Formula; Symmetry; System; Functional; Density of electronic states g(E) within roughly 0.2 eV on either side of the Fermi level [states/eV per atom]
rhombohedral Sc4Co2Au; R-3m, rhombohedral; -; DFT-r2SCAN; 0.479
Zr3As2; -; (001)-cut slab, approximately 10 Å thick; WC; 0.812